First-principles data

compound; space group; case; method; remark; result
SiGe:N (F-43m, N_N = 2.2×10²⁰ cm⁻³, 0.926% of Si sites); -; ordered alloy, neutral dopants in a periodic supercell, undoped r2SCAN lattice parameters; r²SCAN; not checked against measurements; "mean linear lattice strain if the cell were freed -0.143 %; linear lattice strain per dopant density -6.60 Å³; computed change in the band gap from the dopants' lattice strain alone -0.007 eV"
reaction Rh(C2H4)2(Cp)* → Rh(cyclo[CCHCHCHCH])(C2H4)2* + H* on Si-terminated MnP-type RhSi(011) (axes b < a < c); -; -; rev-vdW-DF2; -; "C-H distance in the transition state (breaking bond) 1.51 Å; magnitude of the transition state's imaginary frequency (rigid slab) 678 cm-1; net Bader charge on the adsorbate in the transition state -0.14 e; zero-point correction to the forward barrier -0.20 eV"
an isolated pair of neutral Br and Sr atoms; -; lowest electronic state found, relative to the separate atoms; scalar-relativistic r2SCAN; not checked against measurements; "interaction energy (1.3 Å apart) 58.67 eV; interaction energy (1.4 Å apart) 40.90 eV; interaction energy (1.5 Å apart) 28.19 eV; interaction energy (1.6 Å apart) 18.76 eV; interaction energy (1.8 Å apart) 7.064 eV; interaction energy (2 Å apart) 0.946 eV"
amorphous Si3N4 film surface with NH2 and NH site densities of 4.3 and 4.3 nm⁻², respectively; -; "reaction N-H* + HfCp(NMe2)3 → N-Hf(C5H5)(NMe2)2* + HNMe2 (HfCp(NMe2)3 = (cyclopentadienyl)tris(dimethylamido)hafnium) at a full inhibitor layer of butyltrihydroxysilane (bound by Si(nBu)(OH)3 + NH2* → SiC4H11O3* + NH3; 3.4 per nm²), less one molecule per cell,, surface cell area 1.16 nm², p = 10 Pa"; transition-state theory on HSE06-D3(BJ)//r2SCAN+rVV10; "not checked against measurements; an unconfirmed saddle; its edge-sharing tetrahedra may be unusually reactive; one patch of a glass that a learned potential made; the reference layer relaxed to a lower form; the slab has a lower form; with estimated vibrations"; "log10 of the net rate per site in s⁻¹, ignoring competing reactions (150 °C) -19.9; log10 of the net rate per site in s⁻¹, ignoring competing reactions (250 °C) -16.9; log10 of the net rate per site in s⁻¹, ignoring competing reactions (350 °C) -14.9"
a-Al2O3 (7.2 OH/nm²); -; "reaction [C4H7O2]* + MoO2Cl2 → Cl* + [C4H7O2]MoO2Cl* at a full inhibitor layer of butanoic acid (bound by nPrCOOH + OH* → C4H7O2* + H2O; 4.5 per nm²), supercell area of 1.11 nm²"; optB88-vdW//r2SCAN+rVV10; "not checked against measurements; in the adsorbed product the ligand only bridges to the surface; one patch of a glass that a learned potential made; the slab has a lower form"; reaction energy (from the separated reactants to the adsorbed products) 0.40 eV
Si; Fd-3m; B on Si's site at the intrinsic stacking fault on (111), charge -1; PBEsol on rescaled r2SCAN geometries (VASP); "not checked against measurements; may be wrong, to judge by measurements"; "segregation energy (on the site nearest the fault plane, negative if bound) 0.051 eV; segregation energy (on the lowest site near the fault, negative if bound) 0.002 eV"
isolated Ta atom on defective free-standing ML 1T-HfSe2 (one V_Se, upper Se sublayer); -; deposited from above, final relaxed position; r2SCAN+rVV10; this method missed its lab check; height above the sheet's mid-plane 2.09 Å
initially bare anatase TiO2(101), after adsorbing 2.6 HBr per nm²; -; removal of one surface atom as H2O(g), 1.16 nm² cell; HSE06//r2SCAN+rVV10; "not checked against measurements; an upper bound"; removal energy (at the easiest site found, with any ligands taken from the surface) 1.20 eV
alpha-quartz SiO2; No. 154; (F_i + H_i) complex, charge -1, spin 1/2, about C1 symmetry, nucleus: Si with 4 O at 1.66 to 1.72 Å and 1 F at 1.70 Å, 2.18 Å from the atom with the most spin; HSE; this charge is never the stable one; "net spin on the atom (in its Voronoi cell) 0.002 electrons; net s spin on the atom (in its PAW sphere) -0.002 electrons; net p spin on the atom (in its PAW sphere) -0.002 electrons; net d spin on the atom (in its PAW sphere) 0.002 electrons"
WCl5* + Zn* -> WCl4* + ZnCl* on W (110); -; -; harmonic transition-state theory on RPBE//rev-vdW-DF2; only an estimate, as no saddle converged; "log10 of the forward rate constant in s⁻¹ (200 °C, per site at unit coverages) 11.6; log10 of the forward rate constant in s⁻¹ (300 °C, per site at unit coverages) 11.7; log10 of the forward rate constant in s⁻¹ (400 °C, per site at unit coverages) 11.8; log10 of the backward rate constant in s⁻¹ (300 °C, per site at unit coverages) 8.7"
gaseous Hf(OMe)4(NCMe); -; name: (acetonitrile)tetramethoxohafnium; binary-encounter-Bethe (BEB) theory on Hartree-Fock orbitals with an ωB97M-V threshold; "not checked against measurements; Hartree-Fock's electronic state may differ from DFT's"; "electron-impact ionization rate coefficient (Maxwellian electrons, kT = 2 eV) 5.8e-16 m³/s; electron-impact ionization rate coefficient (Maxwellian electrons, kT = 3 eV) 4.7e-15 m³/s; electron-impact ionization rate coefficient (Maxwellian electrons, kT = 5 eV) 3.1e-14 m³/s; electron-impact ionization rate coefficient (Maxwellian electrons, kT = 10 eV) 1.7e-13 m³/s"
bixbyite Y2O3; -; Mg_i; DD-RSH-CAM; "a lower state may be missing; this method missed its lab check on levels"; emission width at 300 K (hole capture at charge +1) 0.68 eV